DFT results

crystal  space group  method  theoretical band-gap energy [eV]
tetragonal Cd4TeSeS2  I-42m, tetragonal  GW (G0W0 from r²SCAN)  1.82
Zr5InSb2  I4/mcm  r2SCAN meta-GGA  0.00
hexagonal ZrFeSb  P63mc, hexagonal  r2SCAN meta-GGA  0.00
cubic BaCaHfZrO6  F-43m, cubic  HSE06 hybrid DFT  4.99